Calculated properties

Task: estimate the r2SCANh result for ordered In0.5Ga0.5As0.5P0.5 [Cc, monoclinic] (remark: doubtful: it includes the strain energy of another functional's geometry).
Answer: energy of mixing from InGaP2 and InGaAs2 in the I-42d structure 3.143 meV/atom